{"formula": "MoIrZn2", "sg": "P4mm", "xc": "r²SCAN", "volume-normalized absorption cross section of a small nanosphere in water (400–700 nm) [μm²/μm³]": 7.2, "volume-normalized absorption cross section of a small nanosphere in water (700–1350 nm) [μm²/μm³]": 3.6}
{"formula": "K2F3", "sg": "No. 74", "xc": "r²SCAN", "electron m* (∥ c) [m_e]": 3.0, "electron effective mass me* along the a direction [m_e]": 16}
{"formula": "C24H24BN", "sg": "No. 121", "xc": "r2SCAN+rVV10", "effective mass of electrons [m_e]": 3.20}
{"formula": "BaCaSn2O6", "sg": "No. 26", "xc": "r²SCAN", "effective mass of electrons [m_e]": 0.37}
{"formula": "Sn3TeSeS", "sg": "P21/m", "xc": "r2SCAN+rVV10", "modulus of elasticity in shear [GPa]": 14.4, "modulus of elasticity in tension [GPa]": 37.0, "Poisson's ratio ν": 0.29, "crystallographic density Dx [g/cm3]": 5.80, "modulus of hydrostatic compression [GPa]": 27.4, "universal anisotropy": 3.1}
{"formula": "Ba3As2S8", "sg": "No. 166", "xc": "r2SCAN+rVV10", "m* of holes parallel to the (001) plane [m_e]": 0.69, "mh* along c [m_e]": 7.2}
{"formula": "Ca6Mg2N", "sg": "Fm-3m", "xc": "r²SCAN", "nearest-neighbour bond length d(Ca–N) [Å]": 2.43, "nearest-neighbour bond length d(Ca–Mg) [Å]": 3.65}
{"formula": "NiAuF6", "sg": "No. 148", "xc": "r2SCAN+U", "m*_DOS (electrons) [m_e]": 5.1, "effective conduction band density of states (300 K) [cm⁻³]": 2.9e+20, "energy offset of the next same-spin conduction band [eV]": 0.32, "energy separation to the opposite-spin conduction band minimum [eV]": 0.03, "hole effective mass [m_e]": 4.9, "effective hole mass for density of states calculations [m_e]": 4.1}
{"formula": "Ca3Pd4Zn4", "sg": "No. 71", "xc": "r²SCAN", "average QTAIM charge of Ca [e]": 1.42, "average QTAIM charge of Pd [e]": -1.08, "average QTAIM charge of Zn [e]": 0.01}
{"formula": "Au3Cd5", "sg": "I4/mcm", "xc": "r²SCAN", "real permittivity ε′ at 633 nm": -30, "imaginary dielectric function ε2(633 nm)": 22}
{"formula": "C12H8CoN2O6", "sg": "No. 15", "xc": "r2SCAN+rVV10", "abs(CQ) for Co [MHz]": 106, "highest pure quadrupole resonance frequency of cobalt [MHz]": 22.6}
{"formula": "Ti2CrPt", "sg": "No. 123", "xc": "r²SCAN", "B0 [GPa]": 171}
{"formula": "Hf3Fe2Co", "sg": "No. 123", "xc": "r²SCAN", "mean atoms-in-molecules (AIM) basin volume for Hf [Å^3]": 14.0, "mean atoms-in-molecules (AIM) basin volume for Fe [Å^3]": 17.1, "mean atoms-in-molecules (AIM) basin volume for Co [Å^3]": 17.4}
{"formula": "V2Cr3Si3", "sg": "No. 72", "xc": "r²SCAN", "d(log moment)/d(log volume)": 3.96, "modulus of hydrostatic compression [GPa]": 121}
{"formula": "YbAg2Si2", "sg": "I4/mmm", "xc": "r²SCAN", "mean imaginary dielectric constant ε₂ due to interband transitions at wavelengths of 800 to 2500 nm": 32}
{"formula": "Pd6SnSb2", "sg": "P-62m", "xc": "r²SCAN", "mean atoms-in-molecules (AIM) basin volume for Pd [Å^3]": 17.1, "mean atoms-in-molecules (AIM) basin volume for Sn [Å^3]": 16.0, "mean atoms-in-molecules (AIM) basin volume for Sb [Å^3]": 18.1}
{"formula": "NbPd12Sn3", "sg": "No. 123", "xc": "r²SCAN", "colour parameter L*": 85, "a* (CIELAB colour)": -1, "b*": 5, "C* value in CIELAB color space": 5}
{"formula": "Mg7SiN6", "sg": "No. 72", "xc": "r2SCAN shifted to the HSE06 gap", "RI (long-wavelength limit)": 2.13, "electronic contribution to the dielectric constant": 4.54, "real part of the complex refractive index at 589 nm": 2.21, "long-wavelength refractive-index anisotropy": 0.028, "589 nm birefringence": 0.040, "Abbe number Vd": 17}
{"formula": "CaYFe2O6", "sg": "Pmn21", "xc": "r2SCAN+U", "modulus of elasticity in shear [GPa]": 83.5, "modulus of elasticity in tension [GPa]": 215, "Poisson's ratio ν": 0.29, "crystallographic density Dx [g/cm3]": 5.05, "modulus of hydrostatic compression [GPa]": 168, "universal anisotropy": 0.17}
{"formula": "TlTaOBr4", "sg": "No. 5", "xc": "HSE", "theoretical Eg^dir [eV]": 2.58, "theoretical band gap with SOC [eV]": 2.08, "theoretical min. direct gap (incl. SOC) [eV]": 2.46}
{"formula": "Ca8Sn2Bi", "sg": "No. 12", "xc": "r²SCAN", "per-atom electron population of the occupied Sn(5s) states": 1.7, "centre of gravity of the occupied Sn 5s states with respect to the Fermi energy [eV]": -7.35, "per-atom electron population of the occupied Sn(5p) states": 4.5, "centre of gravity of the occupied Sn 5p states with respect to the Fermi energy [eV]": -1.90, "per-atom electron population of the occupied Bi(6s) states": 1.9, "centre of gravity of the occupied Bi 6s states with respect to the Fermi energy [eV]": -11.11}
{"formula": "YPtGa4", "sg": "No. 2", "xc": "r²SCAN", "average volume per atom [Å³/atom]": 18.3}
{"formula": "Mn2ZnGa", "sg": "No. 139", "xc": "r²SCAN", "per-atom electron population of the occupied Ga(4p) states": 3.1, "centre of gravity of the occupied Ga 4p states with respect to the Fermi energy [eV]": -3.59}
{"formula": "Rb2Cd3SnP4", "sg": "No. 8", "xc": "HSE", "theoretical VBM–CBM gap [eV]": 0.12}
{"formula": "KRuF6", "sg": "No. 166", "xc": "r²SCAN", "main component Vzz of the EFG tensor at K [×10²¹ V/m²]": 1.06, "K-site field-gradient asymmetry parameter": 0.00, "abs(CQ) for K [MHz]": 1.55, "highest pure quadrupole resonance frequency of potassium [MHz]": 0.773, "main component Vzz of the EFG tensor at Ru [×10²¹ V/m²]": -0.67, "Ru-site field-gradient asymmetry parameter": 0.00}
{"formula": "KMg2Cd2As3", "sg": "R-3m", "xc": "r2SCAN+SOC", "r2SCAN gap with SOC [eV]": 0.57}
{"formula": "Na2CrPa2Se6", "sg": "No. 2", "xc": "HSE", "theoretical Eg^dir [eV]": 1.98}
{"formula": "Pb5S2I6", "sg": "No. 12", "xc": "r2SCAN+rVV10", "iodine 5p band centre (filled states only, valence band top at zero) [eV]": -1.57}
{"formula": "Ag5AsSe4", "sg": "No. 1", "xc": "r2SCAN+rVV10", "per-atom electron population of the occupied Ag(4d) states": 9.8, "silver 4d band centre (filled states only, valence band top at zero) [eV]": -3.94, "per-atom electron population of the occupied As(4s) states": 1.8, "arsenic 4s band centre (filled states only, valence band top at zero) [eV]": -10.81, "per-atom electron population of the occupied As(4p) states": 2.9, "per-atom electron population of the occupied Se(4p) states": 4.6}
{"formula": "InTi3Se6", "sg": "P-3m1", "xc": "r2SCAN+rVV10", "450 nm reflectance [%]": 32, "550 nm reflectance [%]": 36, "633 nm reflectance [%]": 44, "650 nm reflectance [%]": 43}
{"formula": "Sc2Ag2Zn15", "sg": "No. 166", "xc": "r²SCAN", "colour parameter L*": 78, "a* (CIELAB colour)": 1, "b*": -3, "C* value in CIELAB color space": 4}
{"formula": "(NH4)2NaRh(NO2)6", "sg": "Fm-3", "xc": "r²SCAN", "nearest-neighbour bond length d(N–H) [Å]": 1.02, "nearest-neighbour bond length d(N–O) [Å]": 1.24, "nearest-neighbour bond length d(Rh–N) [Å]": 2.06, "nearest-neighbour bond length d(Na–O) [Å]": 2.79}